Computed values

rhombohedral AlCoLa2O6 in R-3 | r2SCAN+U | E_form -3.13 eV per atom
rhombohedral MgTe in R-3m, calculated at 600 K | r2SCAN+rVV10 | median speed of heat-carrying phonons along the lowest-κ direction 0.89 km s⁻¹ | median relaxation time of heat-carrying phonons along the lowest-κ direction 22 ps